amorphous In-Ga-O with In:Ga = 2:1, O atom (bonded to 3 In and 1 Ga; 3.82 Å from the defect) at an O vacancy (charge 0; the missing O was bonded to 1 In and 2 Ga; nearest metals Ga at 1.7 Å, Ga at 2.0 Å, In at 2.4 Å, In at 2.9 Å and Ga at 3.7 Å) / DFT-r2SCAN (remark: such values missed their lab check; a learned potential made the glass; it may ionize in a larger cell) / C_Q(¹⁷O) 2.47 MHz / quadrupolar asymmetry 0.75
gas-phase protolysis MnCp2 + CH3SH → Mn(CH3S)Cp + CpH / PBE0-D3(BJ)//ωB97X-D3(BJ) (remark: the same calculation in ωB97M-V missed its lab check on activation energies; the saddle lies below the separated products; a ground state's spin is unsure) / activation enthalpy at 298 K (from separated reactants, sextet path) -1.5 kJ/mol
alpha-Al2O3 (R-3c), F on O's site next to Zr on Al's site, charge -1, spin 1/2, about C1 symmetry, nucleus: Zr with 5 O at 2.06 to 2.37 Å and 1 F at 2.11 Å, part of the defect and with the most spin / r²SCAN on HSE06 geometries (remark: hardly checked against measurements for such a metal; the orbital term is left out, and may be large; the isotropic part lacks core polarization; in a test radical the isotropic part was over 25% off the all-electron value) / anisotropic component (A∥ − A_iso)/2 of the ⁹¹Zr hyperfine tensor 20.4 MHz
calcium interstitial in amorphous La₂Si₂O₇, ensemble mean over amorphous models, lowest-energy site in each / r²SCAN+rVV10 on r²SCAN geometries (remark: not checked against measurements; a learned potential made the glass; a charge between them is left out, as it didn't stay on the guest) / E(0/2+) - E_VBM 4.08 eV
[Cu(C₂H₄NO₂)(H₂O)] in water, distorted T-shaped, singlet, ligand bound by 1 O on N and 1 carbonyl O, protonated at amide N; ligand, in any protonation state: acetohydroxamate / ωB97M-V/SMD//B3LYP-D4 with no outer waters / Wiberg bond order from Cu to the ligand's O on N 0.23 / Wiberg bond order from Cu to the ligand's carbonyl O 0.07 / Wiberg bond index for Cu–O(aqua) 0.18
[Ce(C₅H₇O₂)(OH)(H₂O)₆]²⁺(aq), tricapped trigonal prismatic, singlet, ligand bound by 2 carbonyl O; ligand, in any protonation state: acetylacetonate / ωB97M-V/SMD//B3LYP-D4 with no outer waters / IAO charge on Ce 1.36 e / intrinsic atomic orbital charge on the acetylacetonate ligand -0.20 e / average IAO charge per water ligand 0.18 e / partial charge on the hydroxide ligand from intrinsic atomic orbital analysis -0.25 e / IAO charge on the most positive H 0.430 e
an As vacancy near the interface of pseudomorphic Al0.25Ga0.75As on GaAs(001), 0.7 Å into the GaAs from interface 1, at a site bonded to 4 Ga, Fermi level at the VBM of GaAs, against grey As / DFT-HSE06 (remark: one site in one model; not checked against measurements) / formation energy, charge state +3 3.17 eV / formation energy, charge state +2 3.26 eV / formation energy, charge state +1 3.02 eV / formation energy, charge state 0 3.76 eV / formation energy, charge state -1 4.36 eV
TaN (Fm-3m), unsupported (110) film with a thickness of 0.47 nm, made, thickness of 3 atomic planes / DFT-r2SCAN (remark: magnetic here, unlike the bulk, perhaps spuriously) / relaxed interlayer distance between layers 1 and 2 from the top 1.464 Å / relaxed interlayer distance between layers 2 and 3 from the top 1.464 Å